DFT results

With r²SCAN+rVV10, we obtain for monoclinic AuCuRb2S2 (C2/m) an average Rb Bader charge of 0.82 e, an average Cu Bader charge of 0.34 e, an average Au Bader charge of -0.14 e and an average S Bader charge of -0.92 e.
With r²SCAN+rVV10, we obtain for monoclinic PaHg3Cl6 (C2/m) an average Hg Bader charge of 0.27 e, an average Pa Bader charge of 2.66 e and an average Cl Bader charge of -0.58 e.
With r²SCAN+rVV10, we obtain for rhombohedral C12H24B2F8Na5NdO21 (R32) an average Na Bader charge of 0.90 e, an average Nd Bader charge of 2.34 e, an average H Bader charge of 0.35 e, an average B Bader charge of 2.52 e, an average C Bader charge of 1.10 e and an average O Bader charge of -1.26 e.
With r²SCAN+rVV10, we obtain for monoclinic ZrTlKTe3 (P21/m) an average K Bader charge of 0.79 e, an average Tl Bader charge of 0.45 e, an average Zr Bader charge of 1.81 e and an average Te Bader charge of -1.02 e.
Calculations on rhombohedral IrNi (R-3m) with r2SCAN yield an average Ni Bader charge of 0.30 e and an average Ir Bader charge of -0.30 e.
Calculations on tetragonal Sn8Pd3Mg4 (P-4m2) with r2SCAN yield an average Mg Bader charge of 1.56 e, an average Pd Bader charge of -1.24 e and an average Sn Bader charge of -0.31 e.
With r²SCAN+rVV10, we obtain for tetragonal Bi2GaCa (P4/mmm) an average Ca Bader charge of 1.36 e, an average Ga Bader charge of -0.16 e and an average Bi Bader charge of -0.60 e.
With r2SCAN, we obtain for orthorhombic Sn3Ca3Sr4N2 (Cmmm) an average Sr Bader charge of 1.31 e, an average Ca Bader charge of 1.36 e, an average Sn Bader charge of -1.75 e and an average N Bader charge of -2.05 e.